compound	symmetry	system	method	remark	average lattice thermal conductivity at 300 K from the Boltzmann transport equation (PBEsol) [W/(m K)]	phonon thermal conductivity κ$_{ph}$ in the direction where it is lowest, from the Boltzmann equation with the PBEsol functional at 300 K [W/(m K)]	max/min anisotropy ratio of κ$_{lat}$ at 300 K from Boltzmann transport calculations using the PBEsol functional
Ti$_6$PtZn	Pm-3, cubic	temperature: 300	Boltzmann equation in PBEsol	without scattering by electrons; metallic, and in good metals electrons carry most of the heat; the lattice part leaves out scattering by electrons, so may be too high	10.70	10.70	1.00